First-principles data

* NbNa₂FrSe₄ [No. 121]: r2SCAN+rVV10 computed energy gap 2.0 eV